Calculated properties

Task: estimate the DFT (LDA) result for the (100) surface of Fe5Ga in C2/m (10.4 Å film).
Answer: N(E) within ~0.2 eV of EF 0.941 states/eV per atom, spin polarization ratio near the Fermi energy -28.77 % and largest single-site spin moment (m_max) 2.581 Bohr magnetons

Q: What does PET-OMat-S (machine-learned potential) give for TaTi3Cu6Ga2 in Cm, #8?
A: The formation enthalpy is -0.06 eV atom⁻¹.

Q: What does DFT-PBEsol give for Mg3MoN3 in Cmcm, #63?
A: The N(E) within ~0.4 eV of EF is 0.162 states/eV per atom, the modulus of rigidity (Hill average) is 81.27 GPa, the Hill-averaged Young's modulus is 200.2 GPa, the VRH Poisson's ratio is 0.232, the aggregate compressional wave velocity VP is 7.320 km/s and the polycrystalline shear wave velocity is 4.325 km/s.

Task: estimate the DFT-HSE06 result for Sc at the Ta position (Sc_Ta) in Ta2Nb2Mn in I4/mmm, #139 (1 of 10 replaced).
Answer: N(E) within ~0.4 eV of EF 0.770 states/eV per atom